polar orthorhombic (Pca21) HfO2 with V on 6.25% of the cation sites and N on 3.12% of the anion sites, stress-free, one quasi-random Hf30V2O62N2 cell, single domain, axis 1 the long one and 3 along the polarization as counted from fluorite
functional: LDA
remark: not checked against measurements
elastic stiffness coefficient c11 (Voigt notation): 371 GPa
elastic stiffness coefficient c22 (Voigt notation): 396 GPa
elastic stiffness coefficient c33 (Voigt notation): 384 GPa
elastic stiffness coefficient c23 (Voigt notation): 125 GPa
elastic stiffness coefficient c13 (Voigt notation): 106 GPa
elastic stiffness coefficient c12 (Voigt notation): 142 GPa

wurtzite AlN with Y on 8.33% of the cation sites, with the dopants confined to every second basal plane, stress-free, Al44Y4N48 cell, single domain
functional: PBEsol
remark: not checked against measurements
elastic stiffness coefficient c11 (Voigt notation): 334 GPa
elastic stiffness coefficient c12 (Voigt notation): 137 GPa
elastic stiffness coefficient c13 (Voigt notation): 112 GPa
elastic stiffness coefficient c33 (Voigt notation): 313 GPa
elastic stiffness coefficient c44 (Voigt notation): 98 GPa

Hf0.5Zr0.5O2 (polar orthorhombic Pca2₁) doped with Tm on 18.8% of the cation sublattice and charge-balanced by vacancies on 4.69% of O sites, fully relaxed, one Hf13Zr13Tm6O61 special quasirandom structure (SQS), single-domain, x_1 along the long axis and x_3 along P, with P referenced to fluorite
functional: r2SCAN+rVV10
remark: not checked against measurements; the polar phase is strongly distorted
elastic stiffness coefficient c11 (Voigt notation): 357 GPa
elastic stiffness coefficient c22 (Voigt notation): 388 GPa
elastic stiffness coefficient c33 (Voigt notation): 389 GPa
elastic stiffness coefficient c23 (Voigt notation): 136 GPa
elastic stiffness coefficient c13 (Voigt notation): 120 GPa
elastic stiffness coefficient c12 (Voigt notation): 140 GPa

polar Pca2₁ ZrO2 with cation-site La and anion-site F fractions of 3.12% and 1.56% respectively, fully relaxed, one Zr31LaO63F special quasirandom structure (SQS), single-domain, x_1 along the long axis and x_3 along P, with P referenced to fluorite
functional: r2SCAN+rVV10
remark: not checked against measurements
elastic stiffness coefficient c11 (Voigt notation): 358 GPa
elastic stiffness coefficient c22 (Voigt notation): 378 GPa
elastic stiffness coefficient c33 (Voigt notation): 361 GPa
elastic stiffness coefficient c23 (Voigt notation): 126 GPa
elastic stiffness coefficient c13 (Voigt notation): 107 GPa
elastic stiffness coefficient c12 (Voigt notation): 143 GPa

polar Pca2₁ HfO2 with cation-site fractions of 3.12% Sc and 3.12% Nb, fully relaxed, one Hf30ScNbO64 special quasirandom structure (SQS), single-domain, x_1 along the long axis and x_3 along P, with P referenced to fluorite
functional: r2SCAN
remark: not checked against measurements
elastic stiffness coefficient c11 (Voigt notation): 378 GPa
elastic stiffness coefficient c22 (Voigt notation): 413 GPa
elastic stiffness coefficient c33 (Voigt notation): 406 GPa
elastic stiffness coefficient c23 (Voigt notation): 131 GPa
elastic stiffness coefficient c13 (Voigt notation): 107 GPa
elastic stiffness coefficient c12 (Voigt notation): 143 GPa

polar orthorhombic (Pca21) Hf0.5Zr0.5O2 with Sc on 6.25% of the cation sites and compensating vacancies on 1.56% of the O sites, (001) film at -1% biaxial strain, one quasi-random Hf15Zr15Sc2O63 cell, single domain, axis 1 the long one and 3 along the polarization as counted from fluorite
functional: PBEsol
remark: not checked against measurements
elastic stiffness coefficient c11 (Voigt notation): 399 GPa
elastic stiffness coefficient c22 (Voigt notation): 384 GPa
elastic stiffness coefficient c33 (Voigt notation): 393 GPa
elastic stiffness coefficient c23 (Voigt notation): 138 GPa
elastic stiffness coefficient c13 (Voigt notation): 128 GPa
elastic stiffness coefficient c12 (Voigt notation): 172 GPa

wz-AlN:Ca,Ti with 8.33% Ca and 8.33% Ti as percentages of all cation sites, (0001) film, -2% epitaxial strain, one Al40Ca4Ti4N48 SQS supercell, single-domain state
functional: PBEsol
remark: not checked against measurements
elastic stiffness coefficient c11 (Voigt notation): 339 GPa
elastic stiffness coefficient c12 (Voigt notation): 157 GPa
elastic stiffness coefficient c13 (Voigt notation): 120 GPa
elastic stiffness coefficient c33 (Voigt notation): 321 GPa
elastic stiffness coefficient c44 (Voigt notation): 84 GPa

wz-AlN:Zn,Ta with 33.3% Zn and 16.7% Ta as percentages of all cation sites, cell and ions relaxed to zero stress, one Al24Zn16Ta8N48 SQS cell, single ferroelectric domain
functional: r2SCAN+rVV10
remark: not checked against measurements; linear only in small strains
elastic stiffness coefficient c11 (Voigt notation): 289 GPa
elastic stiffness coefficient c12 (Voigt notation): 130 GPa
elastic stiffness coefficient c13 (Voigt notation): 110 GPa
elastic stiffness coefficient c33 (Voigt notation): 227 GPa
elastic stiffness coefficient c44 (Voigt notation): 81 GPa

yttrium-doped wurtzite AlN (33.3% of cation sites), (0001) film, -3% epitaxial strain, one Al32Y16N48 SQS supercell, single-domain state
functional: LDA
remark: not checked against measurements
elastic stiffness coefficient c11 (Voigt notation): 252 GPa
elastic stiffness coefficient c12 (Voigt notation): 139 GPa
elastic stiffness coefficient c13 (Voigt notation): 139 GPa
elastic stiffness coefficient c33 (Voigt notation): 275 GPa
elastic stiffness coefficient c44 (Voigt notation): 47 GPa

wurtzite AlN with Ca on 8.33% of the cation sites and Zr on 8.33% of the cation sites, (0001) film at -2% biaxial strain, one quasi-random Al40Ca4Zr4N48 cell, single domain
functional: PBEsol
remark: not checked against measurements
elastic stiffness coefficient c11 (Voigt notation): 327 GPa
elastic stiffness coefficient c12 (Voigt notation): 153 GPa
elastic stiffness coefficient c13 (Voigt notation): 120 GPa
elastic stiffness coefficient c33 (Voigt notation): 311 GPa
elastic stiffness coefficient c44 (Voigt notation): 80 GPa

HfO2 (polar orthorhombic Pca2₁) doped with Sc on 12.5% of the cation sublattice and charge-balanced by vacancies on 3.12% of O sites, coherently strained (001) film, -2% biaxial, disorder represented by one Hf28Sc4O62 quasirandom cell, single ferroelectric domain, 1-axis long, 3-axis parallel to the fluorite-referenced polarization
functional: LDA
remark: not checked against measurements
elastic stiffness coefficient c11 (Voigt notation): 445 GPa
elastic stiffness coefficient c22 (Voigt notation): 417 GPa
elastic stiffness coefficient c33 (Voigt notation): 432 GPa
elastic stiffness coefficient c23 (Voigt notation): 161 GPa
elastic stiffness coefficient c13 (Voigt notation): 150 GPa
elastic stiffness coefficient c12 (Voigt notation): 207 GPa

wz-GaN:Mg,Si with 16.7% Mg and 16.7% Si as percentages of all cation sites, (0001) film, 0% epitaxial strain, one Ga32Mg8Si8N48 SQS supercell, single-domain state
functional: r2SCAN+rVV10
remark: not checked against measurements
elastic stiffness coefficient c11 (Voigt notation): 344 GPa
elastic stiffness coefficient c12 (Voigt notation): 130 GPa
elastic stiffness coefficient c13 (Voigt notation): 99 GPa
elastic stiffness coefficient c33 (Voigt notation): 360 GPa
elastic stiffness coefficient c44 (Voigt notation): 95 GPa

ZrO2 (polar orthorhombic Pca2₁) doped with Sc on 12.5% of the cation sublattice and charge-balanced by vacancies on 3.12% of O sites, fully relaxed, one Zr28Sc4O62 special quasirandom structure (SQS), single-domain, x_1 along the long axis and x_3 along P, with P referenced to fluorite
functional: HSE06
remark: not checked against measurements; the polar phase is strongly distorted
elastic stiffness coefficient c11 (Voigt notation): 304 GPa
elastic stiffness coefficient c22 (Voigt notation): 393 GPa
elastic stiffness coefficient c33 (Voigt notation): 403 GPa
elastic stiffness coefficient c23 (Voigt notation): 129 GPa
elastic stiffness coefficient c13 (Voigt notation): 90 GPa
elastic stiffness coefficient c12 (Voigt notation): 121 GPa

Hf0.5Zr0.5O2 (polar orthorhombic Pca2₁) doped with Mg on 9.38% of the cation sublattice and charge-balanced by vacancies on 4.69% of O sites, fully relaxed, one Zr15Hf14Mg3O61 special quasirandom structure (SQS), single-domain, x_1 along the long axis and x_3 along P, with P referenced to fluorite
functional: HSE06
remark: not checked against measurements
elastic stiffness coefficient c11 (Voigt notation): 306 GPa
elastic stiffness coefficient c22 (Voigt notation): 376 GPa
elastic stiffness coefficient c33 (Voigt notation): 375 GPa
elastic stiffness coefficient c23 (Voigt notation): 119 GPa
elastic stiffness coefficient c13 (Voigt notation): 91 GPa
elastic stiffness coefficient c12 (Voigt notation): 121 GPa

wurtzite GaN with Zn on 25% of the cation sites and Ti on 25% of the cation sites, stress-free, one quasi-random Ga24Zn12Ti12N48 cell, single domain
functional: LDA
remark: not checked against measurements
elastic stiffness coefficient c11 (Voigt notation): 297 GPa
elastic stiffness coefficient c12 (Voigt notation): 144 GPa
elastic stiffness coefficient c13 (Voigt notation): 127 GPa
elastic stiffness coefficient c33 (Voigt notation): 295 GPa
elastic stiffness coefficient c44 (Voigt notation): 71 GPa

gallium-doped wurtzite Al0.75Sc0.25N (8.33% of cation sites), (0001) film, +2% epitaxial strain, one Al32Sc12Ga4N48 SQS supercell, single-domain state
functional: r2SCAN+rVV10
remark: not checked against measurements
elastic stiffness coefficient c11 (Voigt notation): 306 GPa
elastic stiffness coefficient c12 (Voigt notation): 131 GPa
elastic stiffness coefficient c13 (Voigt notation): 124 GPa
elastic stiffness coefficient c33 (Voigt notation): 208 GPa
elastic stiffness coefficient c44 (Voigt notation): 115 GPa

wz-GaN:Zn,Sn with 16.7% Zn and 16.7% Sn as percentages of all cation sites, cell and ions relaxed to zero stress, one Ga32Zn8Sn8N48 SQS cell, single ferroelectric domain
functional: HSE06
remark: not checked against measurements
elastic stiffness coefficient c11 (Voigt notation): 319 GPa
elastic stiffness coefficient c12 (Voigt notation): 124 GPa
elastic stiffness coefficient c13 (Voigt notation): 94 GPa
elastic stiffness coefficient c33 (Voigt notation): 340 GPa
elastic stiffness coefficient c44 (Voigt notation): 85 GPa

wurtzite-type Al0.67Sc0.33N substituted with beryllium on 12.5% of the cation sites and compensating nitrogen vacancies on 4.17% of the nitrogen sites, cell and ions relaxed to zero stress, one Al26Sc16Be6N46 SQS cell, single ferroelectric domain
functional: r2SCAN+rVV10
remark: not checked against measurements
elastic stiffness coefficient c11 (Voigt notation): 271 GPa
elastic stiffness coefficient c12 (Voigt notation): 141 GPa
elastic stiffness coefficient c13 (Voigt notation): 120 GPa
elastic stiffness coefficient c33 (Voigt notation): 178 GPa
elastic stiffness coefficient c44 (Voigt notation): 96 GPa

polar Pca2₁ HfO2 with cation-site fractions of 12.5% Sc and 12.5% Ta, fully relaxed, one Hf24Sc4Ta4O64 special quasirandom structure (SQS), single-domain, x_1 along the long axis and x_3 along P, with P referenced to fluorite
functional: r2SCAN
remark: not checked against measurements
elastic stiffness coefficient c11 (Voigt notation): 356 GPa
elastic stiffness coefficient c22 (Voigt notation): 404 GPa
elastic stiffness coefficient c33 (Voigt notation): 399 GPa
elastic stiffness coefficient c23 (Voigt notation): 127 GPa
elastic stiffness coefficient c13 (Voigt notation): 97 GPa
elastic stiffness coefficient c12 (Voigt notation): 133 GPa

Hf0.5Zr0.5O2 (polar orthorhombic Pca2₁) doped with Ba on 3.12% of the cation sublattice and charge-balanced by vacancies on 1.56% of O sites, coherently strained (111) film, -2% biaxial, disorder represented by one Zr16Hf15BaO63 quasirandom cell, single ferroelectric domain, 1-axis long, 3-axis parallel to the fluorite-referenced polarization
functional: LDA
remark: not checked against measurements
elastic stiffness coefficient c11 (Voigt notation): 428 GPa
elastic stiffness coefficient c22 (Voigt notation): 374 GPa
elastic stiffness coefficient c33 (Voigt notation): 348 GPa
elastic stiffness coefficient c23 (Voigt notation): 123 GPa
elastic stiffness coefficient c13 (Voigt notation): 141 GPa
elastic stiffness coefficient c12 (Voigt notation): 179 GPa

wurtzite-type Al0.83Sc0.17N with charge-balanced vacancy concentrations of 2.08% on the cation sublattice and 2.08% on the N sublattice, cell and ions relaxed to zero stress, one Al39Sc8N47 SQS cell, single ferroelectric domain
functional: HSE06
elastic stiffness coefficient c11 (Voigt notation): 326 GPa
elastic stiffness coefficient c12 (Voigt notation): 140 GPa
elastic stiffness coefficient c13 (Voigt notation): 114 GPa
elastic stiffness coefficient c33 (Voigt notation): 246 GPa
elastic stiffness coefficient c44 (Voigt notation): 102 GPa

polar Pca2₁ HfO2 with cation-site Y and anion-site F fractions of 6.25% and 3.12% respectively, fully relaxed, one Hf30Y2O62F2 special quasirandom structure (SQS), single-domain, x_1 along the long axis and x_3 along P, with P referenced to fluorite
functional: HSE06
remark: not checked against measurements
elastic stiffness coefficient c11 (Voigt notation): 363 GPa
elastic stiffness coefficient c22 (Voigt notation): 408 GPa
elastic stiffness coefficient c33 (Voigt notation): 402 GPa
elastic stiffness coefficient c23 (Voigt notation): 131 GPa
elastic stiffness coefficient c13 (Voigt notation): 103 GPa
elastic stiffness coefficient c12 (Voigt notation): 139 GPa

wz-ZnO:Li,Al with 8.33% Li and 8.33% Al as percentages of all cation sites, cell and ions relaxed to zero stress, one Zn40Li4Al4O48 SQS cell, single ferroelectric domain
functional: PBEsol
remark: not checked against measurements
elastic stiffness coefficient c11 (Voigt notation): 190 GPa
elastic stiffness coefficient c12 (Voigt notation): 110 GPa
elastic stiffness coefficient c13 (Voigt notation): 94 GPa
elastic stiffness coefficient c33 (Voigt notation): 188 GPa
elastic stiffness coefficient c44 (Voigt notation): 37 GPa

wz-AlN:Mg,Zr with 4.17% Mg and 4.17% Zr as percentages of all cation sites, cell and ions relaxed to zero stress, one Al44Mg2Zr2N48 SQS cell, single ferroelectric domain
functional: r2SCAN+rVV10
remark: not checked against measurements
elastic stiffness coefficient c11 (Voigt notation): 379 GPa
elastic stiffness coefficient c12 (Voigt notation): 141 GPa
elastic stiffness coefficient c13 (Voigt notation): 114 GPa
elastic stiffness coefficient c33 (Voigt notation): 341 GPa
elastic stiffness coefficient c44 (Voigt notation): 115 GPa